Computed values

We ran LDA on a two-dimensional (2D) nanosheet of AlSe (aluminum selenide) (C2/m) (2L) and found that its CBM depth below vacuum is 3.84 eV.

We ran HSE06@PBE on a (110)-oriented pyrite-type ZnSe2 surface (t_film = 6.6 Å) and found that its CBM depth below vacuum is 3.93 eV.

When a (11-20)-oriented Pb3SSe2 surface (P-3m1) (t_film = 8.7 Å) is calculated with PBEsol, the CBM depth below vacuum is 3.45 eV.

We ran HSE06@PBE on a two-dimensional (2D) nanosheet of Ga3Te2Se (Cm) (1L) and found that its CBM depth below vacuum is 3.27 eV.

When the (11-20) facet of BaAg2S2 (barium silver sulfide) (P-3m1) (t_film = 8.8 Å) is calculated with HSE06@PBE, the CBM depth below vacuum is 2.78 eV.

In the lab, PbSe (Fm-3m) shows an electron affinity of 4.2 eV. We ran HSE06 on the (001) facet of clausthalite (PbSe) (t_film = 12.4 Å) and found that its CBM depth below vacuum is 3.25 eV.

When the (100) facet of FeAlF5 (iron aluminum fluoride) (Immm) (t_film = 7.2 Å) is calculated with PBE, the CBM depth below vacuum is 4.51 eV.

When the (100) facet of SnSi3 (tin silicide) (C2/m) (9.9 Å thick hydrogen-passivated film) is calculated with rev-vdW-DF2, the CBM depth below vacuum is 3.87 eV.

When a (11-20)-oriented Si2GeSn surface (P3m1) (6.1 Å thick hydrogen-passivated film) is calculated with AM05, the CBM depth below vacuum is 3.03 eV.

As measured, AlN (P63mc) has an electron affinity of 1.9 eV. We ran HSE06@PBE on the (10-10) facet of AlN (aluminum nitride) (t_film = 8.1 Å) and found that its CBM depth below vacuum is 2.73 eV.

We ran PBEsol on a (110)-oriented zinc-blende SnC surface (7.1 Å thick hydrogen-passivated film) and found that its CBM depth below vacuum is 2.47 eV.

We ran r2SCAN on a (11-20)-oriented Ga3P2As surface (P3m1) (t_film = 3.9 Å) and found that its CBM depth below vacuum is 3.66 eV.

We ran PBE on Cr incorporated on the W sublattice (Cr_W) in a sheet of MoWSe4 (molybdenum tungsten selenide) (25% Cr-doped) (remark: doubtful) and found that its CBM depth below vacuum is 3.88 eV.

When the (110) surface of HfSiO4 (I41/amd) (9.3 Å film) is calculated with PBEsol, the CBM depth below vacuum is 3.40 eV.

When a two-dimensional (2D) nanosheet of In3GaSe4 (indium gallium selenide) (Pm) (2L) is calculated with optB88-vdW (remark: doubtful), the CBM depth below vacuum is 5.01 eV.

When a (11-20)-oriented AlBN2 surface (P3m1) (t_film = 4.3 Å) is calculated with PBE0@PBE, the CBM depth below vacuum is 2.31 eV.

When a (11-20)-oriented Ga2Al2SbAs3 surface (R3m) (t_film = 10.4 Å) is calculated with PBE0, the CBM depth below vacuum is 3.78 eV.

We ran rev-vdW-DF2 on a two-dimensional (2D) nanosheet of WSeTe (P-3m1) (4L) and found that its CBM depth below vacuum is 3.44 eV.

We ran PBEsol on a (11-20)-oriented CdSiCTe surface (R3m) (t_film = 3.9 Å) and found that its CBM depth below vacuum is 4.02 eV.

When a (11-20)-oriented HgCd2S2Se surface (P3m1) (t_film = 6.4 Å) is calculated with r2SCAN, the CBM depth below vacuum is 4.29 eV.

When a sheet of Sb2SSeTe (R3m) (1 layer) is calculated with HSE06@PBE (remark: doubtful), the CBM depth below vacuum is 4.22 eV.

When HgTe (F-43m) is measured, the electron affinity is 5.5 eV. When the (110) surface of HgTe (F-43m) (11.5 Å film) is calculated with HSEsol, the CBM depth below vacuum is 4.35 eV.

When the (100) surface of Cd4ZnTe5 (Imm2) (6.9 Å film) is calculated with PBE, the CBM depth below vacuum is 3.77 eV.

When the (11-20) facet of In2GaAl2As5 (indium gallium aluminum arsenide) (R3m) (t_film = 6.3 Å) is calculated with LDA, the CBM depth below vacuum is 4.79 eV.

When the (11-20) surface of In2GaSb3 (P3m1) (9.0 Å film) is calculated with PBE, the CBM depth below vacuum is 3.67 eV.

When a two-dimensional (2D) nanosheet of Ga2SeS is calculated with PBE (remark: doubtful), the CBM depth below vacuum is 4.16 eV.

In experiments on ZrO2 (phase not stated), the electron affinity is 2.4 eV. We ran PBEsol on a (010)-oriented monoclinic ZrO2 surface (P21/c) (t_film = 7.8 Å) and found that its CBM depth below vacuum is 1.53 eV.

We ran optB86b-vdW on the (100) surface of Li2MgZrO4 (I-4m2) (10.5 Å film) and found that its CBM depth below vacuum is 2.28 eV.

In the lab, the (110) surface of InAs (F-43m) shows an electron affinity of 4.9 eV (single crystal, (110) face, photoelectric threshold minus gap). We ran LDA on the (110) facet of InAs (indium arsenide) (t_film = 13.1 Å) and found that its CBM depth below vacuum is 4.56 eV.

We ran PBE+D3 on a (11-20)-oriented delafossite CuInO2 surface (t_film = 6.7 Å) and found that its CBM depth below vacuum is 4.57 eV.

Measurements on MoO3 (Pnma) find an electron affinity of 6.4 eV. When a two-dimensional (2D) nanosheet of MoO3-II (P21/m) (2L) is calculated with PBE, the CBM depth below vacuum is 6.79 eV.

As measured, AlAs (F-43m) has an electron affinity of 3.5 eV (300 K). We ran HSE06@PBE on the (110) facet of AlAs (aluminum arsenide) (t_film = 18.1 Å) and found that its CBM depth below vacuum is 4.18 eV.